rhombohedral Ni2PbPtO6 (nickel lead platinum oxide) (R3), substitutional niobium impurity at the lead site, sublattice concentration 1/4; PBEsol; near-Fermi-level density of states (DOS, window half-width ≈ 0.4 eV) 0.314 states/eV per atom; spin polarisation of the electronic states near the Fermi level 17.03 %; maximum site-projected spin moment 1.329 Bohr magnetons